Computed values

Q: What does PBEsol give for BaB2ZrO6 (R-3, rhombohedral)?
A: The reciprocal of the direction-averaged inverse hole effective mass is 3.282 m0.

Task: estimate the GW (G₀W₀@PBE) result for Al2Ga2PAs3 (P-4m2, tetragonal) (biaxially strained by -0.5% in the (001) plane).
Answer: calculated direct band gap 1.873 eV

Q: What does PBEsol give for SnHfW2Te8 (C2/m, monoclinic)?
A: The average DOS within approximately ±0.4 eV of the Fermi level is 0.504 states/eV per atom.

Q: What does PBEsol give for Al4HfTiO10 (Amm2) (+2.4% biaxial strain in the (001) plane)?
A: The reciprocal of the direction-averaged inverse hole effective mass is 1.134 m0, the energy relative to the unstrained structure is 13.01 meV/atom and the mean in-plane normal stress in the tension-positive convention is 8.253 GPa.

Task: estimate the PBEsol result for Ca2FeSnO6 (P4/mmm) (on the lattice of Sr2FeSnO6).
Answer: net spin moment 0.34 μ_B/atom

Q: What does PBEsol give for NiPtFeMn (P4mm, tetragonal)?
A: The net spin moment is 1.83 μ_B/atom.

Task: estimate the rev-vdW-DF2 result for NiPb2N2 (I4/mmm, tetragonal) (external pressure of 4 GPa).
Answer: calculated E_gap 0.00 eV

Q: What does PET-OMAD-S (machine-learned potential) give for B4PN3 (P-43m, cubic)?
A: The hardness (Vickers, empirical estimate) is 36.02 GPa, the longitudinal sound speed in the polycrystalline material is 13.47 km s⁻¹, the polycrystalline transverse sound velocity is 8.505 km s⁻¹ and the Θ_D (elastic) is 1435 K.